DFT results

compound & space group & case & theory & remark & result \\
\hline
ordered MgGe₀.₅Sn₀.₅N₂ & Pc, monoclinic & - & PBE & - & lattice constant a 5.385 Å; lattice constant b 6.824 Å; lattice constant c 5.745 Å; density 4.656 g/cm³; mean distance to the nearest neighbour 1.984 Å; β of the conventional cell 90.02 ° \\
glaserite K₁.₅Na₀.₅SO₄ & - & +1.2% (101̄0) biaxial strain & rSCAN & doubtful & hole mass (harmonic mean over directions) 4.822 m_e \\